Cd8S4Se3Te (space group #6) by GGA-PBE -> min. Cd–1NN distance 2.552 Å, largest Cd–ligand distance in the first coordination shell 2.831 Å